Within r²SCAN+rVV10 shifted to the HSE06 gap, KBe₂NpBr₈ in No. 148 is found to have an absorption threshold for vertical transitions at α = 1 μm⁻¹ of 4.78 eV, a calculated optical absorption onset relative to Eg of 1.00 eV, an absorption threshold for vertical transitions at α = 10 μm⁻¹ of 5.02 eV, a direct-transition absorption coefficient α(589 nm) of 0.00 per μm and a limiting efficiency of a 0.5-micrometre-thick solar cell based on the direct absorption spectrum of 0.0 %. LaAl₃(BO₃)₄ in No. 155 was studied in r²SCAN shifted to the HSE06 gap, where its absorption threshold for vertical transitions at α = 1 μm⁻¹ equals 7.44 eV, its calculated optical absorption onset relative to Eg equals 0.34 eV, its absorption threshold for vertical transitions at α = 10 μm⁻¹ equals 8.02 eV, its direct-transition absorption coefficient α(589 nm) equals 0.00 per μm and its limiting efficiency of a 0.5-micrometre-thick solar cell based on the direct absorption spectrum equals 0.0 %. Ga₂TiF₈ in No. 12 was studied in r²SCAN+U shifted to the HSE06 gap, where its absorption threshold for vertical transitions at α = 1 μm⁻¹ equals 3.18 eV, its calculated optical absorption onset relative to Eg equals 0.00 eV, its absorption threshold for vertical transitions at α = 10 μm⁻¹ equals 3.26 eV, its direct-transition absorption coefficient α(589 nm) equals 0.00 per μm and its limiting efficiency of a 0.5-micrometre-thick solar cell based on the direct absorption spectrum equals 2.9 %. BaSrZrO₄ in No. 107 was studied in r²SCAN shifted to the HSE06 gap, where its absorption threshold for vertical transitions at α = 1 μm⁻¹ equals 5.48 eV, its calculated optical absorption onset relative to Eg equals 0.78 eV, its absorption threshold for vertical transitions at α = 10 μm⁻¹ equals 5.79 eV, its direct-transition absorption coefficient α(589 nm) equals 0.00 per μm and its limiting efficiency of a 0.5-micrometre-thick solar cell based on the direct absorption spectrum equals 0.0 %. Within r²SCAN+U shifted to the HSE06 gap, RaCuFeF7 in C2 is found to have an absorption threshold for vertical transitions at α = 1 μm⁻¹ of 4.36 eV, a calculated optical absorption onset relative to Eg of 0.06 eV, an absorption threshold for vertical transitions at α = 10 μm⁻¹ of 5.78 eV, a direct-transition absorption coefficient α(589 nm) of 0.00 per μm and a limiting efficiency of a 0.5-micrometre-thick solar cell based on the direct absorption spectrum of 0.0 %. Within r²SCAN+rVV10 shifted to the HSE06 gap, BiCu₃O₂(SeO₃)₂Br in No. 59 is found to have an absorption threshold for vertical transitions at α = 1 μm⁻¹ of 3.21 eV, a calculated optical absorption onset relative to Eg of 0.28 eV, an absorption threshold for vertical transitions at α = 10 μm⁻¹ of 3.30 eV, a direct-transition absorption coefficient α(589 nm) of 0.00 per μm and a limiting efficiency of a 0.5-micrometre-thick solar cell based on the direct absorption spectrum of 2.6 %. BaGaO(BO₃) in No. 56 was studied in r²SCAN shifted to the HSE06 gap, where its absorption threshold for vertical transitions at α = 1 μm⁻¹ equals 6.17 eV, its calculated optical absorption onset relative to Eg equals 0.41 eV, its absorption threshold for vertical transitions at α = 10 μm⁻¹ equals 6.84 eV, its direct-transition absorption coefficient α(589 nm) equals 0.00 per μm and its limiting efficiency of a 0.5-micrometre-thick solar cell based on the direct absorption spectrum equals 0.0 %. Within r²SCAN shifted to the HSE06 gap, Ba₂PbTeO₆ in No. 12 is found to have an absorption threshold for vertical transitions at α = 1 μm⁻¹ of 3.96 eV, a calculated optical absorption onset relative to Eg of 1.01 eV, an absorption threshold for vertical transitions at α = 10 μm⁻¹ of 4.04 eV, a direct-transition absorption coefficient α(589 nm) of 0.00 per μm and a limiting efficiency of a 0.5-micrometre-thick solar cell based on the direct absorption spectrum of 0.0 %. TlPbBiCl₆ in No. 163 was studied in r²SCAN+rVV10 shifted to the HSE06 gap, where its absorption threshold for vertical transitions at α = 1 μm⁻¹ equals 3.79 eV, its calculated optical absorption onset relative to Eg equals 0.10 eV, its absorption threshold for vertical transitions at α = 10 μm⁻¹ equals 4.49 eV, its direct-transition absorption coefficient α(589 nm) equals 0.00 per μm and its limiting efficiency of a 0.5-micrometre-thick solar cell based on the direct absorption spectrum equals 0.3 %. KGaOS in No. 26 was studied in r²SCAN shifted to the HSE06 gap, where its absorption threshold for vertical transitions at α = 1 μm⁻¹ equals 3.97 eV, its calculated optical absorption onset relative to Eg equals 0.24 eV, its absorption threshold for vertical transitions at α = 10 μm⁻¹ equals 4.64 eV, its direct-transition absorption coefficient α(589 nm) equals 0.00 per μm and its limiting efficiency of a 0.5-micrometre-thick solar cell based on the direct absorption spectrum equals 0.0 %. Rb₂KIF₆ in No. 2 was studied in r²SCAN shifted to the HSE06 gap, where its absorption threshold for vertical transitions at α = 1 μm⁻¹ equals 5.08 eV, its calculated optical absorption onset relative to Eg equals 0.06 eV, its absorption threshold for vertical transitions at α = 10 μm⁻¹ equals 5.43 eV, its direct-transition absorption coefficient α(589 nm) equals 0.00 per μm and its limiting efficiency of a 0.5-micrometre-thick solar cell based on the direct absorption spectrum equals 0.0 %. Within r²SCAN shifted to the HSE06 gap, CeSi₃N₅ in No. 19 is found to have an absorption threshold for vertical transitions at α = 1 μm⁻¹ of 4.28 eV, a calculated optical absorption onset relative to Eg of 0.00 eV, an absorption threshold for vertical transitions at α = 10 μm⁻¹ of 6.21 eV, a direct-transition absorption coefficient α(589 nm) of 0.00 per μm and a limiting efficiency of a 0.5-micrometre-thick solar cell based on the direct absorption spectrum of 0.0 %. Ca2FeTa2O8 in C2/c was studied in r²SCAN+U shifted to the HSE06 gap, where its absorption threshold for vertical transitions at α = 1 μm⁻¹ equals 3.58 eV, its calculated optical absorption onset relative to Eg equals 0.20 eV, its absorption threshold for vertical transitions at α = 10 μm⁻¹ equals 5.43 eV, its direct-transition absorption coefficient α(589 nm) equals 0.00 per μm and its limiting efficiency of a 0.5-micrometre-thick solar cell based on the direct absorption spectrum equals 0.8 %. Ba3Al2(HPO3)6 in R-3 was studied in r²SCAN shifted to the HSE06 gap, where its absorption threshold for vertical transitions at α = 1 μm⁻¹ equals 7.47 eV, its calculated optical absorption onset relative to Eg equals 0.36 eV, its absorption threshold for vertical transitions at α = 10 μm⁻¹ equals 8.29 eV, its direct-transition absorption coefficient α(589 nm) equals 0.00 per μm and its limiting efficiency of a 0.5-micrometre-thick solar cell based on the direct absorption spectrum equals 0.0 %. Within r²SCAN+rVV10 shifted to the HSE06 gap, C9H13Cl3N2O in P-1 is found to have an absorption threshold for vertical transitions at α = 1 μm⁻¹ of 4.22 eV, a calculated optical absorption onset relative to Eg of 0.03 eV, an absorption threshold for vertical transitions at α = 10 μm⁻¹ of 4.22 eV, a direct-transition absorption coefficient α(589 nm) of 0.00 per μm and a limiting efficiency of a 0.5-micrometre-thick solar cell based on the direct absorption spectrum of 0.0 %. CrMoO₃ in No. 148 was studied in r²SCAN+U shifted to the HSE06 gap, where its absorption threshold for vertical transitions at α = 1 μm⁻¹ equals 2.87 eV, its calculated optical absorption onset relative to Eg equals 0.07 eV, its absorption threshold for vertical transitions at α = 10 μm⁻¹ equals 2.98 eV, its direct-transition absorption coefficient α(589 nm) equals 0.00 per μm and its limiting efficiency of a 0.5-micrometre-thick solar cell based on the direct absorption spectrum equals 6.0 %. Within r²SCAN shifted to the HSE06 gap, Rb2PbNb2O7 in Imm2 is found to have an absorption threshold for vertical transitions at α = 1 μm⁻¹ of 4.49 eV, a calculated optical absorption onset relative to Eg of 0.64 eV, an absorption threshold for vertical transitions at α = 10 μm⁻¹ of 5.06 eV, a direct-transition absorption coefficient α(589 nm) of 0.00 per μm and a limiting efficiency of a 0.5-micrometre-thick solar cell based on the direct absorption spectrum of 0.0 %. Within r²SCAN+U shifted to the HSE06 gap, Tl2CoF4 in C2/m is found to have an absorption threshold for vertical transitions at α = 1 μm⁻¹ of 4.54 eV, a calculated optical absorption onset relative to Eg of 0.62 eV, an absorption threshold for vertical transitions at α = 10 μm⁻¹ of 4.99 eV, a direct-transition absorption coefficient α(589 nm) of 0.00 per μm and a limiting efficiency of a 0.5-micrometre-thick solar cell based on the direct absorption spectrum of 0.0 %. Within r²SCAN shifted to the HSE06 gap, BaHg₂TcF₈ in No. 2 is found to have an absorption threshold for vertical transitions at α = 1 μm⁻¹ of 4.34 eV, a calculated optical absorption onset relative to Eg of 0.20 eV, an absorption threshold for vertical transitions at α = 10 μm⁻¹ of 5.78 eV, a direct-transition absorption coefficient α(589 nm) of 0.00 per μm and a limiting efficiency of a 0.5-micrometre-thick solar cell based on the direct absorption spectrum of 0.0 %. GdSiO3(OH) in P21/c was studied in r²SCAN shifted to the HSE06 gap, where its absorption threshold for vertical transitions at α = 1 μm⁻¹ equals 6.94 eV, its calculated optical absorption onset relative to Eg equals 0.51 eV, its absorption threshold for vertical transitions at α = 10 μm⁻¹ equals 7.50 eV, its direct-transition absorption coefficient α(589 nm) equals 0.00 per μm and its limiting efficiency of a 0.5-micrometre-thick solar cell based on the direct absorption spectrum equals 0.0 %. NiSc₂TiO₆ in No. 146 was studied in r²SCAN+U shifted to the HSE06 gap, where its absorption threshold for vertical transitions at α = 1 μm⁻¹ equals 4.66 eV, its calculated optical absorption onset relative to Eg equals 0.05 eV, its absorption threshold for vertical transitions at α = 10 μm⁻¹ equals 4.78 eV, its direct-transition absorption coefficient α(589 nm) equals 0.00 per μm and its limiting efficiency of a 0.5-micrometre-thick solar cell based on the direct absorption spectrum equals 0.0 %. C14H16MgN2O12 in P-1 was studied in r²SCAN+rVV10 shifted to the HSE06 gap, where its absorption threshold for vertical transitions at α = 1 μm⁻¹ equals 3.81 eV, its calculated optical absorption onset relative to Eg equals 0.05 eV, its absorption threshold for vertical transitions at α = 10 μm⁻¹ equals 3.99 eV, its direct-transition absorption coefficient α(589 nm) equals 0.00 per μm and its limiting efficiency of a 0.5-micrometre-thick solar cell based on the direct absorption spectrum equals 0.2 %. AgUNbO₆ in No. 163 was studied in r²SCAN shifted to the HSE06 gap, where its absorption threshold for vertical transitions at α = 1 μm⁻¹ equals 3.03 eV, its calculated optical absorption onset relative to Eg equals 0.16 eV, its absorption threshold for vertical transitions at α = 10 μm⁻¹ equals 3.34 eV, its direct-transition absorption coefficient α(589 nm) equals 0.00 per μm and its limiting efficiency of a 0.5-micrometre-thick solar cell based on the direct absorption spectrum equals 4.2 %. Within r²SCAN+U+rVV10 shifted to the HSE06 gap, C₃H₇CoNO₇ in No. 19 is found to have an absorption threshold for vertical transitions at α = 1 μm⁻¹ of 4.86 eV, a calculated optical absorption onset relative to Eg of 0.06 eV, an absorption threshold for vertical transitions at α = 10 μm⁻¹ of 6.10 eV, a direct-transition absorption coefficient α(589 nm) of 0.00 per μm and a limiting efficiency of a 0.5-micrometre-thick solar cell based on the direct absorption spectrum of 0.0 %.